First-principles data

Compound & System & Functional & Remark & Result \\
\hline
non-crystalline InGaZnO₄ & Zn atom (bonded to 4 O; 3.76 Å from the defect) at an O vacancy holding two H (charge 0; as two H on metals; the missing O was bonded to 1 In, 1 Ga and 1 Zn; nearest metals Ga at 1.8 Å, Zn at 2.2 Å, In at 2.3 Å, Zn at 2.8 Å and Ga at 3.6 Å) & HSE06 on r2SCAN geometries & such values missed their lab check; a learned potential made the glass; includes a lasting rearrangement of the glass & C_Q (e²qQ/h) of ⁶⁷Zn -15.8 MHz \\
a-Ga-Zn-O (cation ratio Ga:Zn = 1:5) & Zn atom (bonded to 4 O; 3.34 Å from the defect) at an O vacancy holding one H (charge -1; as H on metal; the missing O was bonded to 4 Zn; nearest metals Zn at 1.4 Å, Zn at 1.6 Å, Zn at 1.8 Å, Zn at 2.2 Å and Zn at 3.6 Å) & r2SCAN & such values missed their lab check; a learned potential made the glass; metals trap two of the electrons, and in HSE06 such forms are almost never as stable as charge +1 & C_Q (e²qQ/h) of ⁶⁷Zn 17.2 MHz; asymmetry parameter of the nuclear quadrupole interaction 0.85 \\
non-crystalline In–Ga–Zn oxide with [In]:[Ga]:[Zn] = 4:2:3 & Zn atom (bonded to 4 O at 1.89 to 2.08 Å), pristine structure from quench run 2 & r2SCAN & such values missed their lab check; a learned potential made the glass & C_Q (e²qQ/h) of ⁶⁷Zn -32.6 MHz; asymmetry parameter of the nuclear quadrupole interaction 0.57 \\
non-crystalline In–Ga–Zn oxide with [In]:[Ga]:[Zn] = 1:2:1 & Zn atom (bonded to 4 O at 1.90 to 2.00 Å), pristine structure from quench run 3 & r2SCAN & such values missed their lab check; a learned potential made the glass & C_Q (e²qQ/h) of ⁶⁷Zn 17.1 MHz; asymmetry parameter of the nuclear quadrupole interaction 0.37 \\
amorphous In-Ga-Zn oxide (In:Ga:Zn = 1:1:2) & Zn atom (neighbours O at 2.00, 2.07, 2.09 and 2.15 Å; H at 1.66 Å; nearest metal Zn at 2.85 Å; 1.66 Å from the defect) at interstitial H (charge -1; as H on metal; nearest metals Zn at 1.7 Å, Zn at 1.7 Å, Ga at 2.5 Å, Zn at 3.0 Å and Ga at 3.2 Å) & LAK on r2SCAN geometries & such values missed their lab check; a learned potential made the glass; usually not the lowest form at this charge & C_Q (e²qQ/h) of ⁶⁷Zn 26.5 MHz; asymmetry parameter of the nuclear quadrupole interaction 0.33 \\
a-In-Zn-O (cation ratio In:Zn = 1:3) & Zn atom (bonded to 4 O; 2.65 Å from the defect) at interstitial H (charge -1; as H on metal; nearest metals Zn at 1.7 Å, Zn at 1.7 Å, Zn at 2.6 Å, Zn at 2.6 Å and Zn at 2.7 Å) & r2SCAN & such values missed their lab check; a learned potential made the glass; usually not the lowest form at this charge & C_Q (e²qQ/h) of ⁶⁷Zn 27.7 MHz; asymmetry parameter of the nuclear quadrupole interaction 0.30 \\